First-principles data

1. initially clean Al(110) surface with O at a coverage of 1.1 × 10¹⁴ cm⁻², recoil ejection of O from the surface, 9.075 eV primary knock-on atom O in the topmost position, 3 O–Al bonds to the slab, directed along the normal toward vacuum, 0.90 nm² cell, 0 K, one simulation: r2SCAN molecular dynamics kinetic energy of the O along the normal (at 5.24 fs) 8.14 eV, kinetic energy of the O along the normal (at 10.98 fs) 6.07 eV, kinetic energy of the O along the normal (at 16.57 fs) 4.19 eV, kinetic energy of the O along the normal (at 24.68 fs) 2.70 eV, kinetic energy of the O along the normal (at 34.31 fs) 1.78 eV, kinetic energy of the O along the normal (at 47.81 fs) 1.04 eV